{"formula": "gas-phase dissociative ionization e⁻ + Hf(NMe2)(OEt) → Hf(OEt) + NMe2⁺ (rearranged) + 2 e⁻", "xc": "B2GP-PLYP-D3(BJ)//ωB97X-D3(BJ)", "remark": "not checked against measurements", "E_th (thermochemical, 0 K) [eV]": 9.73}
{"formula": "gas-phase ion-pair formation e⁻ + MnCp(CO)(PH3) → Mn(CO)(PH3)⁺ + Cp⁻ + e⁻", "xc": "PBE0-D3(BJ)//ωB97X-D3(BJ)", "remark": "not checked against measurements; a ground state's spin is unsure", "E_th (thermochemical, 0 K) [eV]": 7.37}
{"formula": "gas-phase ion-pair formation e⁻ + MnCp(CO)2(NCMe) → Mn(CO)2(NCMe)⁺ (rearranged) + Cp⁻ + e⁻", "case": "NCMe: acetonitrile", "xc": "r2SCAN-D4//ωB97X-D3(BJ)", "remark": "not checked against measurements", "E_th (thermochemical, 0 K) [eV]": 8.36}
{"formula": "dissociative electron ionisation of isolated MgCl(NiPr₂) (products: MgCl, rearranged NiPr₂⁺, 2 e⁻)", "xc": "ωB97M-V//ωB97X-D3(BJ)", "remark": "not checked against measurements", "E_th (thermochemical, 0 K) [eV]": 7.72}
{"formula": "gas-phase ion-pair formation e⁻ + BMe2(Me-amd) → BMe2⁺ + Me-amd⁻ + e⁻", "case": "Me-amd: N,N'-dimethylacetamidinato", "xc": "B2GP-PLYP-D3(BJ)//ωB97X-D3(BJ)", "remark": "not checked against measurements", "E_th (thermochemical, 0 K) [eV]": 9.40}
{"formula": "gas-phase dissociative ionization e⁻ + BBr3(PMe3) → BBr2(PMe3)⁺ + Br + 2 e⁻", "xc": "CCSD(T)//ωB97X-D3(BJ)", "remark": "not checked against measurements", "E_th (thermochemical, 0 K) [eV]": 9.39}
{"formula": "gas-phase dissociative electron attachment e⁻ + MoCpF2 → MoF2⁻ + Cp", "xc": "CCSD(T)//ωB97X-D3(BJ)", "remark": "not checked against measurements; a ground state's spin is unsure", "E_th (thermochemical, 0 K) [eV]": 2.24}
{"formula": "gas-phase dissociative ionization e⁻ + NbCl4(NHtBu) → NbCl3(NHtBu) + Cl⁺ + 2 e⁻", "xc": "r2SCAN-D4//ωB97X-D3(BJ)", "remark": "not checked against measurements", "E_th (thermochemical, 0 K) [eV]": 16.18}
{"formula": "the gas-phase dissociative electron attachment e⁻ + GaCl2(NiPr2) → GaCl(NiPr2) + Cl⁻", "xc": "r2SCAN-D4//ωB97X-D3(BJ)", "remark": "not checked against measurements", "E_th (thermochemical, 0 K) [eV]": 0.71}
{"formula": "gas-phase dissociative ionization e⁻ + SeMe(OSiMe3) → Se(OSiMe3) + CH3⁺ + 2 e⁻", "xc": "r2SCAN-D4//ωB97X-D3(BJ)", "remark": "not checked against measurements", "E_th (thermochemical, 0 K) [eV]": 12.53}
{"formula": "gas-phase ion-pair formation e⁻ + CoCp(NMe3) → CoCp⁻ + NMe3⁺ + e⁻", "xc": "PBE0-D3(BJ)//ωB97X-D3(BJ)", "remark": "not checked against measurements; a structure keeps a stray imaginary mode", "E_th (thermochemical, 0 K) [eV]": 8.13}
{"formula": "gas-phase dissociative ionization e⁻ + LaCl2(NEtMe) → LaCl(NEtMe) + Cl⁺ + 2 e⁻", "xc": "CCSD(T)//ωB97X-D3(BJ)", "remark": "not checked against measurements", "E_th (thermochemical, 0 K) [eV]": 18.27}
{"formula": "gas-phase dissociative ionization e⁻ + SiMe3(hfac) → SiMe3 + hfac⁺ (rearranged) + 2 e⁻", "case": "hfac: hexafluoroacetylacetonato", "xc": "ωB97M-V//ωB97X-D3(BJ)", "remark": "not checked against measurements", "E_th (thermochemical, 0 K) [eV]": 14.69}
{"formula": "gas-phase dissociative ionization e⁻ + Hf(NMe2)3(OAc) → Hf(NMe2)3 + OAc⁺ (rearranged) + 2 e⁻", "xc": "PBE0-D3(BJ)//ωB97X-D3(BJ)", "remark": "not checked against measurements", "E_th (thermochemical, 0 K) [eV]": 13.48}
{"formula": "gas-phase dissociative electron attachment e⁻ + WCl5(NCMe) → WCl4(NCMe)⁻ (rearranged) + Cl", "case": "NCMe: acetonitrile", "xc": "ωB97M-V//ωB97X-D3(BJ)", "remark": "not checked against measurements", "E_th (thermochemical, 0 K) [eV]": 0.27}
{"formula": "gas-phase electron-impact dissociative ionization of V(tBu)Cl₃ to VCl₃ + tBu⁺ + 2 e⁻", "xc": "PBE0-D3(BJ)//ωB97X-D3(BJ)", "remark": "not checked against measurements", "E_th (thermochemical, 0 K) [eV]": 8.30}